r2SCAN+rVV10 run on individual Cu atom on the (111) surface of Au finished: nearest-neighbor Au distance at the lowest-energy site = 2.49 angstrom, adatom z coordinate at its ground-state site, with the clean surface's topmost atom at z = 0 = 1.77 angstrom, q_Bader at the most stable adsorption site = 0.31 e, adatom local spin magnetic moment, magnitude, by Hirshfeld analysis at the energetically most favorable site = 0.00 μ_B, hcp versus fcc hollow energy difference, hcp minus fcc = 0.029 eV
r2SCAN+rVV10 run on isolated Mo adatom on a pseudomorphic Au monolayer on W(110) (remark: the added element's arrangement is assumed) finished: nearest-neighbor Au distance at the lowest-energy site = 2.72 angstrom, adatom z coordinate at its ground-state site, with the clean surface's topmost atom at z = 0 = 2.06 angstrom, q_Bader at the most stable adsorption site = 0.65 e, adatom local spin magnetic moment, magnitude, by Hirshfeld analysis at the energetically most favorable site = 4.06 μ_B